Computed values

ordered Sc<sub>0.6</sub>Al<sub>0.4</sub>N [R-3m, no. 166] ((0001)-plane biaxial strain: +1%) was studied in SCAN0, where its computed smallest direct gap equals 3.887 eV.